{"compound": "ordered Cd₀.₅Zn₀.₅O", "space_group": "P3m1", "method": "DFT (r2SCAN)", "density [g cm⁻³]": 6.205, "mean nearest-neighbour (NN) spacing [Å]": 2.044, "unit cell dimension a [Å]": 3.377, "length of lattice vector c [Å]": 22.73, "average of the 4 shortest interatomic distances from the O site [Å]": 2.095}
{"compound": "Ga2B2N3P", "space_group": "Cm", "method": "HSE06@PBE", "theoretical Eg^dir [eV]": 2.010}
{"compound": "CuZnF₄", "space_group": "Cmmm", "method": "DFT (LDA)", "theoretical Eg [eV]": 0.00}
{"compound": "Sc₃InGa₂N₆", "space_group": "Cm", "system": "ε_biax = -0.75% in the (001) plane", "method": "DFT (PBEsol)", "volume [A^3/atom]": 10.7}